DFT results

Compound & Symmetry & Functional & Result \\
\hline
RbBiPo2 & R-3m & r2SCAN+rVV10 & density-of-states mass of conduction electrons 0.14 m_e; effective density of states at the conduction band edge at 300 K 1.3e+18 cm⁻³; energy of the next conduction band above the lowest one 1.25 eV; hole effective mass 1.2 m_e; mh* (DOS) 5.1 m_e; effective density of states for holes at T = 300 K 2.9e+20 cm⁻³ \\
NaLiPuCl6 & P-31c & r2SCAN+rVV10 & density-of-states mass of conduction electrons 17 m_e; effective density of states at the conduction band edge at 300 K 1.8e+21 cm⁻³; energy offset of the next same-spin conduction band 0.00 eV; E_CBM(opposite spin) − E_CBM 1.03 eV; hole effective mass 4.8 m_e; mh* (DOS) 2.7 m_e \\